Simulation summary

V3Ta2NbC6 (P4mm, no. 99)
functional: r²SCAN+SOC
density of states within about 0.4 eV of the Fermi level: 0.456 states/eV per atom

CuPt4 (I4/m, no. 87)
functional: AM05
density of states within about 0.4 eV of the Fermi level: 1.126 states/eV per atom

Si5C3Sn2 (Imm2)
functional: OFR2
density of states within about 0.4 eV of the Fermi level: 0.267 states/eV per atom

ordered Ge0.5Si5.5C (R3m, no. 160), -0.8% uniaxial strain parallel to [0001]
functional: r²SCAN
density of states within about 0.4 eV of the Fermi level: 0.072 states/eV per atom
energy relative to the unstrained cell: 0.837 meV/atom
uniaxial stress, positive in tension: -1.954 GPa

ordered Mg0.25Zn0.75ZrRh (I4mm, no. 107), [001] axis strained by -2.4%, remaining dimensions unchanged
functional: optB86b-vdW
density of states within about 0.4 eV of the Fermi level: 0.612 states/eV per atom

La6CuAuGa4 (I4/mmm)
functional: SOGGA
density of states within about 0.4 eV of the Fermi level: 0.812 states/eV per atom
energy of mixing from La3AuGa2 and La3CuGa2 in the P4/mmm structure: 5.017 meV/atom

θ-Al2Cu
functional: r²SCAN+rVV10
density of states within about 0.4 eV of the Fermi level: 0.318 states/eV per atom

Y6Pd2LiZn3 (I4mm, no. 107)
functional: GAM
density of states within about 0.4 eV of the Fermi level: 0.854 states/eV per atom

MoCo (Pmma, no. 51)
functional: rVV10
density of states within about 0.4 eV of the Fermi level: 1.069 states/eV per atom

PtSn (Pnma, no. 62)
functional: GGA-PBEsol
density of states within about 0.4 eV of the Fermi level: 0.265 states/eV per atom
highest zone-centre vibration of the computed cell: 195.8 cm⁻¹

V6Mo3MnCr2 (Cmmm, no. 65), -1.2% uniaxial strain parallel to [010]
functional: LDA
density of states within about 0.4 eV of the Fermi level: 0.783 states/eV per atom

YFeB (P4/nmm)
functional: GGA-PBEsol
remark: doubtful: it relaxed to a cell whose proportions differ from the given one's by over 8%
density of states within about 0.4 eV of the Fermi level: 0.973 states/eV per atom
spin polarisation near the Fermi level: -21.52 %
largest spin moment on one atom: 0.799 μB